{"compound": "intermetallic Nb2Fe3Zn", "space_group": "R-3m, no. 166", "method": "DFT-r2SCAN", "Vzz(Zn) [×10²¹ V/m²]": -2.16, "asymmetry parameter η of the Zn EFG tensor": 0.00, "magnitude of e²qQ/h at the Zn site [MHz]": 6.37, "frequency of the uppermost Zn NQR line [MHz]": 1.91}
{"compound": "yttrium manganese chromium oxide (Y2MnCrO6)", "space_group": "P21/c, no. 14", "method": "r2SCAN+U", "Vzz(Cr) [×10²¹ V/m²]": -1.99, "asymmetry parameter η of the Cr EFG tensor": 0.86, "magnitude of e²qQ/h at the Cr site [MHz]": 7.20, "frequency of the uppermost Cr NQR line [MHz]": 4.02}
{"compound": "Sn2PO4", "space_group": "C2", "method": "r2SCAN+rVV10", "Vzz(Sn) [×10²¹ V/m²]": -24.2, "asymmetry parameter η of the Sn EFG tensor": 0.92, "Vzz(P) [×10²¹ V/m²]": 0.23, "asymmetry parameter η of the P EFG tensor": 0.75}
{"compound": "intermetallic Mg2TiFeRh4", "space_group": "P4/mmm, no. 123", "method": "DFT-r2SCAN", "Vzz(Rh) [×10²¹ V/m²]": -2.90, "asymmetry parameter η of the Rh EFG tensor": 0.85}